Simulation summary

compound  symmetry  case  method  result
antifluorite Be$_2$Si  -  -  r2SCAN  mass per unit volume 2.07 g/cm³; atomisation energy per atom 3.84 eV atom⁻¹; DOS at E$_F$ 0.122 per eV per atom
Lu$_2$BeO$_4$  I4/mmm, tetragonal  -  r2SCAN  mass per unit volume 10.19 g/cm³; signed distance to the hull of all other phases (positive above) 209 meV/atom; atomisation energy per atom 6.80 eV atom⁻¹
Co$_8$Sn  I4/mmm, tetragonal  -  PBEsol  mass per unit volume 9.64 g/cm³; signed distance to the hull of all other phases (positive above) 67 meV/atom; DOS at E$_F$ 1.02 per eV per atom
NiGeRuO$_5$  P$\bar{1}$, triclinic  -  r2SCAN+U  mass per unit volume 6.36 g/cm³; signed distance to the hull of all other phases (positive above) 137 meV/atom
Ag$_2$Be$_2$SnS$_5$  P2$_1$, monoclinic  -  r2SCAN+rVV10  mass per unit volume 4.40 g/cm³; signed distance to the hull of all other phases (positive above) 49 meV/atom; atomisation energy per atom 3.94 eV atom⁻¹
BaNi$_2$Al  P2/m, monoclinic  -  r2SCAN  mass per unit volume 5.07 g/cm³; signed distance to the hull of all other phases (positive above) 52 meV/atom; atomisation energy per atom 4.07 eV atom⁻¹; DOS at E$_F$ 0.60 per eV per atom
In3Al2N5  Cmc21  -  r2SCAN  mass per unit volume 5.87 g/cm³; signed distance to the hull of all other phases (positive above) 19 meV/atom; atomisation energy per atom 4.53 eV atom⁻¹
Ga$_3$Se$_4$  Amm2, orthorhombic  -  r2SCAN+rVV10  mass per unit volume 4.63 g/cm³; signed distance to the hull of all other phases (positive above) 60 meV/atom; atomisation energy per atom 3.47 eV atom⁻¹
Ca$_3$MgSn$_2$  Pmn2$_1$, orthorhombic  nonmagnetic calculation  r2SCAN  mass per unit volume 3.57 g/cm³; atomisation energy per atom 3.10 eV atom⁻¹
Fe$_6$AlSn  P$\bar{6}$m2, hexagonal  -  r2SCAN  mass per unit volume 7.58 g/cm³; signed distance to the hull of all other phases (positive above) 90 meV/atom; atomisation energy per atom 4.37 eV atom⁻¹; DOS at E$_F$ 0.44 per eV per atom
GeB2Se5  P-4m2  -  r2SCAN+rVV10  mass per unit volume 4.65 g/cm³; signed distance to the hull of all other phases (positive above) 189 meV/atom; atomisation energy per atom 3.82 eV atom⁻¹
Y$_2$FeS$_5$  P2$_1$, monoclinic  -  r2SCAN+rVV10  mass per unit volume 4.31 g/cm³; DOS at E$_F$ 0.09 per eV per atom
SrAg$_2$Bi$_4$  P$\bar{3}$m1, trigonal  -  r2SCAN  mass per unit volume 8.14 g/cm³; atomisation energy per atom 2.56 eV atom⁻¹; DOS at E$_F$ 0.08 per eV per atom
MnRuCu$_3$As  P4/nmm, tetragonal  -  r2SCAN  mass per unit volume 8.36 g/cm³; signed distance to the hull of all other phases (positive above) 160 meV/atom; atomisation energy per atom 4.05 eV atom⁻¹; DOS at E$_F$ 0.29 per eV per atom
InHfSbS$_5$  P3m1, trigonal  -  r2SCAN+rVV10  mass per unit volume 4.90 g/cm³; signed distance to the hull of all other phases (positive above) 104 meV/atom; atomisation energy per atom 4.36 eV atom⁻¹
MnGeSiO6  Pmn21  -  r2SCAN+U  mass per unit volume 5.30 g/cm³; signed distance to the hull of all other phases (positive above) 71 meV/atom
TiGe$_3$N$_5$  P3m1, trigonal  -  r2SCAN  mass per unit volume 5.39 g/cm³; signed distance to the hull of all other phases (positive above) 77 meV/atom; atomisation energy per atom 4.96 eV atom⁻¹; DOS at E$_F$ 0.08 per eV per atom
Ag$_3$ScO$_3$  P$\bar{1}$, triclinic  -  r2SCAN  mass per unit volume 6.98 g/cm³; signed distance to the hull of all other phases (positive above) 33 meV/atom; atomisation energy per atom 4.48 eV atom⁻¹; DOS at E$_F$ 0.14 per eV per atom
NiFeHTeO6  P21  -  r2SCAN+U  mass per unit volume 5.74 g/cm³
Ta2Ge  I4/mcm  -  r2SCAN  mass per unit volume 14.37 g/cm³; atomisation energy per atom 6.93 eV atom⁻¹; DOS at E$_F$ 0.586 per eV per atom
InAlSn$_3$N$_4$  Pc, monoclinic  -  r2SCAN+rVV10  mass per unit volume 6.52 g/cm³
YCrNbO$_6$  P2/c, monoclinic  -  r2SCAN+U  mass per unit volume 5.36 g/cm³; signed distance to the hull of all other phases (positive above) 39 meV/atom; DOS at E$_F$ 0.10 per eV per atom
CoSnSi$_2$  P2$_1$/c, monoclinic  -  r2SCAN  mass per unit volume 5.83 g/cm³; signed distance to the hull of all other phases (positive above) 71 meV/atom; atomisation energy per atom 4.56 eV atom⁻¹; DOS at E$_F$ 0.31 per eV per atom
LiV$_2$O$_4$  Fd$\bar{3}$m, cubic  -  PBEsol  mass per unit volume 4.27 g/cm³; signed distance to the hull of all other phases (positive above) 8 meV/atom; DOS at E$_F$ 0.16 per eV per atom
Fe2Pt  I41/amd  -  r2SCAN  mass per unit volume 12.69 g/cm³; signed distance to the hull of all other phases (positive above) 34 meV/atom; atomisation energy per atom 5.22 eV atom⁻¹; DOS at E$_F$ 0.64 per eV per atom
YW$_4$B  P2$_1$/m, monoclinic  -  r2SCAN  mass per unit volume 13.96 g/cm³; signed distance to the hull of all other phases (positive above) 35 meV/atom; atomisation energy per atom 7.16 eV atom⁻¹; DOS at E$_F$ 0.38 per eV per atom
Mn$_2$CoSi$_3$  P3, trigonal  -  r2SCAN  mass per unit volume 6.16 g/cm³; signed distance to the hull of all other phases (positive above) 27 meV/atom; atomisation energy per atom 4.57 eV atom⁻¹; DOS at E$_F$ 0.27 per eV per atom
Nb$_8$Mn$_{12}$Be$_3$Zn  P2/m, monoclinic  -  PBEsol  mass per unit volume 8.28 g/cm³; signed distance to the hull of all other phases (positive above) 18 meV/atom; DOS at E$_F$ 1.12 per eV per atom
La$_5$Cr$_5$O$_{14}$  C2/c, monoclinic  -  HSE06  mass per unit volume 6.72 g/cm³; signed distance to the hull of all other phases (positive above) 36 meV/atom
Si2O3(CO3)  Pmn21  -  r2SCAN+rVV10  mass per unit volume 2.46 g/cm³; signed distance to the hull of all other phases (positive above) 133 meV/atom; atomisation energy per atom 6.19 eV atom⁻¹
Mg$_2$ZrAu  P4$_2$/mmc, tetragonal  -  r2SCAN  mass per unit volume 7.12 g/cm³; signed distance to the hull of all other phases (positive above) 125 meV/atom; atomisation energy per atom 3.42 eV atom⁻¹; DOS at E$_F$ 0.64 per eV per atom
MgIn$_2$Ga  Pmm2, orthorhombic  -  r2SCAN  mass per unit volume 5.71 g/cm³; signed distance to the hull of all other phases (positive above) 6 meV/atom; atomisation energy per atom 2.44 eV atom⁻¹; DOS at E$_F$ 0.26 per eV per atom